Computed values

[HSE06] Mg3ZnO4 [Cmmm]: magnetization M = 0.00 μB/atom
[r2SCAN+rVV10] In3AsSe3 [R3m]: magnetization M = 0.00 μB/atom
[r2SCAN+rVV10] Zr2GaN [P63/mmc]: magnetization M = 0.00 μB/atom
[PBEsol] MgIn3As3Te [C2/m]: magnetization M = 0.00 μB/atom
[HSE06] NH4AgMg2F6 [I-42m]: magnetization M = 0.00 μB/atom
[HSE06] Cu2ReO5 [C2/m] (remark: the magnetic order is undecided): magnetization M = 0.12 μB/atom
[r2SCAN] ScZrGe2 [Cmcm]: magnetization M = 0.00 μB/atom
[r2SCAN] Y3IrC [Cmcm] (remark: the magnetic order is undecided): magnetization M = 0.06 μB/atom
[HSE06] ZnGa4SnSi3O15 [P21/m]: magnetization M = 0.00 μB/atom
[r2SCAN] Sc4TiN5 [I4/mmm]: magnetization M = 0.00 μB/atom
[r2SCAN] AuSbTe [P213]: magnetization M = 0.00 μB/atom
[r2SCAN] Mn9Ga8S20 [P3m1] (remark: the magnetic order is undecided): magnetization M = 0.14 μB/atom
[r2SCAN] CaYSc4O8 [P21/m]: magnetization M = 0.00 μB/atom
[r2SCAN] ScCo2 [Fd-3m]: magnetization M = 0.70 μB/atom
[r2SCAN] Sc2Nb2F13 [P1] (remark: the magnetic order is undecided): magnetization M = 0.00 μB/atom
[r2SCAN] Pd3PbSn5 [P4/nmm]: magnetization M = 0.00 μB/atom